DFT results

According to r²SCAN+rVV10 shifted to the HSE06 gap, BaCaMgTe3 [Cmcm] has an index of refraction for a-polarized light (589 nm) of 2.63, a n (E ∥ b, λ = 589 nm) of 2.62 and a n (E ∥ c, λ = 589 nm) of 2.64. According to r²SCAN shifted to the HSE06 gap+SOC, PbBiO2I [Cmcm] has an index of refraction for a-polarized light (589 nm) of 2.76, a n (E ∥ b, λ = 589 nm) of 2.58 and a n (E ∥ c, λ = 589 nm) of 2.78. At the r²SCAN+rVV10 shifted to the HSE06 gap level, C8H12MnN10O2 [Cc] shows an index of refraction at 11° to the a-axis for a wavelength of 589 nm of 1.55, a n (E ∥ b, λ = 589 nm) of 1.71 and a refractive index at 589 nm at 35° to the c axis of 1.76. At the r²SCAN+U shifted to the HSE06 gap level, Cl₃F₃Mn₂Na₂ [R32, rhombohedral] shows an ordinary refractive index at 589 nm of 1.65 and a n (E ∥ c, λ = 589 nm) of 1.63. At the r²SCAN shifted to the HSE06 gap+SOC level, PbSnTe₂ [R3m, rhombohedral] shows an ordinary refractive index at 589 nm of 4.90 and a n (E ∥ c, λ = 589 nm) of 4.59. According to r²SCAN+rVV10 shifted to the HSE06 gap, AsCl₆Cs [C2/c, monoclinic] has a refractive index at 589 nm at 25° to the c axis of 1.96, a n (E ∥ b, λ = 589 nm) of 1.96 and an index of refraction at 38° to the a-axis for a wavelength of 589 nm of 1.98. At the r²SCAN shifted to the HSE06 gap level, Mg₂P₂Sr [P3̄m1, trigonal] shows an ordinary refractive index at 589 nm of 2.83 and a n (E ∥ c, λ = 589 nm) of 2.88. According to r²SCAN+rVV10 shifted to the HSE06 gap, PSScSe₃ [P1̄, triclinic] has a refractive index at 589 nm at 19° to the c axis of 2.62, a refractive index at 589 nm in a direction 13° from the b axis of 2.91 and a RI at 589 nm (almost normal to the bc plane) of 3.07. According to r²SCAN+rVV10 shifted to the HSE06 gap, AcCsMnSe₃ [Cmcm, orthorhombic] has an index of refraction for a-polarized light (589 nm) of 2.31, a n (E ∥ b, λ = 589 nm) of 2.16 and a n (E ∥ c, λ = 589 nm) of 2.33. At the r²SCAN+U shifted to the HSE06 gap level, As₂FeKO₇ [P1̄, triclinic] shows an index of refraction at 11° to the a-axis for a wavelength of 589 nm of 1.79, a refractive index at 589 nm in a direction 33° from the b axis of 1.81 and a refractive index at 589 nm at 28° to the c axis of 1.81. According to r²SCAN+rVV10 shifted to the HSE06 gap, Bi4O4I3Cl [Amm2] has an index of refraction for a-polarized light (589 nm) of 2.82, a n (E ∥ b, λ = 589 nm) of 2.80 and a n (E ∥ c, λ = 589 nm) of 2.55. According to r²SCAN shifted to the HSE06 gap, CaS [P6₃/mmc, hexagonal] has an ordinary refractive index at 589 nm of 2.17 and a n (E ∥ c, λ = 589 nm) of 2.20. At the r²SCAN+U shifted to the HSE06 gap level, F₆FeSr₂ [P2₁/c, monoclinic] shows a refractive index at 589 nm at 22° to the c axis of 1.49, an index of refraction at 55° to the a-axis for a wavelength of 589 nm of 1.51 and a n (E ∥ b, λ = 589 nm) of 1.51. In experiments on MoO3 (Pnma), the refractive index is 2.3. At the r²SCAN+rVV10 shifted to the HSE06 gap level, MoO3 [Pc] shows an index of refraction at 4° to the a-axis for a wavelength of 589 nm of 2.30, a n(589 nm) nearly ⊥ ab of 2.62 and a n (E ∥ b, λ = 589 nm) of 2.72. According to r²SCAN+rVV10 shifted to the HSE06 gap, C7H8AuBrN2 [P-1] has a refractive index at 589 nm in a direction 31° from the b axis of 1.85, a refractive index at 589 nm at 16° to the c axis of 1.88 and an index of refraction at 53° to the a-axis for a wavelength of 589 nm of 2.01. According to r²SCAN+rVV10 shifted to the HSE06 gap, K2Na2P2S6 [C2/m] has a refractive index at 589 nm normal to the ab plane of 1.95, an index of refraction for a-polarized light (589 nm) of 2.07 and a n (E ∥ b, λ = 589 nm) of 2.09. According to r²SCAN+rVV10 shifted to the HSE06 gap, Nb3TeBr3Cl4 [P3m1] has an ordinary refractive index at 589 nm of 2.41 and a n (E ∥ c, λ = 589 nm) of 2.66. At the r²SCAN shifted to the HSE06 gap level, Cr₂CsGdO₈ [P3̄m1, trigonal] shows an ordinary refractive index at 589 nm of 1.94 and a n (E ∥ c, λ = 589 nm) of 1.96. At the r²SCAN shifted to the HSE06 gap level, okayamalite (B₂Ca₂O₇Si) shows an ordinary refractive index at 589 nm of 1.71 and a n (E ∥ c, λ = 589 nm) of 1.72. At the r²SCAN+rVV10 shifted to the HSE06 gap level, C13H9AgN4O3 [Cc] shows a refractive index at 589 nm at 10° to the c axis of 1.69, a RI at 589 nm (almost normal to the bc plane) of 2.04 and a n (E ∥ b, λ = 589 nm) of 2.36. At the r²SCAN+U shifted to the HSE06 gap level, La₂MgMoO₆ [P1̄, triclinic] shows a refractive index at 589 nm at 30° to the c axis of 2.22, an index of refraction at 22° to the a-axis for a wavelength of 589 nm of 2.29 and a refractive index at 589 nm in a direction 26° from the b axis of 2.33. According to r²SCAN+rVV10 shifted to the HSE06 gap, CdNpBr6 [C2/m] has a n (E ∥ b, λ = 589 nm) of 2.02, an index of refraction at 53° to the a-axis for a wavelength of 589 nm of 2.07 and a refractive index at 589 nm at 34° to the c axis of 2.11. According to r²SCAN shifted to the HSE06 gap+SOC, As₂Na₈Po [Immm, orthorhombic] has an index of refraction for a-polarized light (589 nm) of 2.99, a n (E ∥ b, λ = 589 nm) of 3.11 and a n (E ∥ c, λ = 589 nm) of 3.08. At the r²SCAN shifted to the HSE06 gap level, Ca₃Li₂NpO₆ [C2/m, monoclinic] shows a n (E ∥ b, λ = 589 nm) of 1.86, an index of refraction at 5° to the a-axis for a wavelength of 589 nm of 1.87 and a n(589 nm) nearly ⊥ ab of 1.91. According to r²SCAN+rVV10 shifted to the HSE06 gap, C₁₂H₂₄MnN₁₀O₈ [P1̄, triclinic] has a refractive index at 589 nm in a direction 44° from the b axis of 1.47, a refractive index at 589 nm at 35° to the c axis of 1.73 and an index of refraction at 27° to the a-axis for a wavelength of 589 nm of 1.83. At the r²SCAN shifted to the HSE06 gap level, Cd₂MgNpO₆ [P2₁/c, monoclinic] shows an index of refraction at 60° to the a-axis for a wavelength of 589 nm of 2.15, a n (E ∥ b, λ = 589 nm) of 2.19 and a refractive index at 589 nm at 25° to the c axis of 2.19. At the r²SCAN+rVV10 shifted to the HSE06 gap level, BiDy₂Na₃Te₆ [C2/m, monoclinic] shows a refractive index at 589 nm normal to the ab plane of 3.05, a n (E ∥ b, λ = 589 nm) of 3.39 and an index of refraction for a-polarized light (589 nm) of 3.40. At the r²SCAN+rVV10 shifted to the HSE06 gap level, CaGa₄Se₇ [Pmn2₁, orthorhombic] shows an index of refraction for a-polarized light (589 nm) of 2.72, a n (E ∥ b, λ = 589 nm) of 2.61 and a n (E ∥ c, λ = 589 nm) of 2.63. At the r²SCAN+U shifted to the HSE06 gap level, Y2FeAlO6 [P21/c] shows a n(589 nm) nearly ⊥ ab of 2.05, an index of refraction at 23° to the a-axis for a wavelength of 589 nm of 2.08 and a refractive index at 589 nm in a direction 22° from the b axis of 2.08. At the r²SCAN shifted to the HSE06 gap level, Ti3O3N2 [Cmc21] shows an index of refraction for a-polarized light (589 nm) of 2.68, a n (E ∥ b, λ = 589 nm) of 2.91 and a n (E ∥ c, λ = 589 nm) of 2.81. At the r²SCAN shifted to the HSE06 gap level, Mo₃O₁₂Sc₂ [Pbcn, orthorhombic] shows an index of refraction for a-polarized light (589 nm) of 1.90, a n (E ∥ b, λ = 589 nm) of 1.91 and a n (E ∥ c, λ = 589 nm) of 1.90. At the r²SCAN+rVV10 shifted to the HSE06 gap level, ordered LaI₀.₅Cl₂.₅ [Pm, monoclinic] shows an index of refraction at 4° to the a-axis for a wavelength of 589 nm of 1.99, a n(589 nm) nearly ⊥ ab of 2.03 and a n (E ∥ b, λ = 589 nm) of 2.04.